- Ba3AlO3NH2 (Fmm2), (110) surface: r2SCAN+rVV10 (remark: a learned potential puts a cut that couldn't be used 0.07 J/m² lower) semilocal ionisation energy 4.32 eV, semilocal electron affinity 0.69 eV
- basic iron sulfate (Fe(SO4)(OH)) (P-1): r2SCAN+U+rVV10 largest atomic moment 4.03 μB, magnetisation 0.00 T, lead of parallel spins over the best other order -70.9 meV per magnetic atom [lab value: Fe(SO4)(OH) (Pnma): ordered moment 4.55 μB (for Fe, 4.2 K, neutron powder diffraction)]